At the DFT-r2SCAN level, antipolar orthorhombic (Pbca) ZrO2 with Zn on 3.12% of the cation sites and compensating vacancies on 1.56% of the O sites (clamped to the polar phase's (111) plane at 0% biaxial strain, in its own lowest orientation, one quasi-random Zr31ZnO63 cell) (remark: not checked against measurements) shows a minimum pseudocubic lattice parameter of 5.056 Å, an intermediate pseudo-cubic cell parameter of 5.108 Å and a longest cell edge in the pseudocubic setting of 5.278 Å. At the harmonic transition-state theory on optB88-vdW//rev-vdW-DF2 level, the reaction (MeCp)* → cyclo[C(CH2)CHCHCHCH]* + H* on Hf/N-terminated HfN(100) (remark: the same calculation in rev-vdW-DF2 missed its lab check on barriers) shows a decadic logarithm of the forward rate coefficient in s⁻¹ at 200 °C of 2.1, a decadic logarithm of the forward rate coefficient in s⁻¹ at 300 °C of 3.9, a decadic logarithm of the forward rate coefficient in s⁻¹ at 400 °C of 5.1 and a log₁₀(k_−1/s⁻¹), reverse step, per site with θ = 1 for each reacting adsorbate, T = 300 °C of -1.1.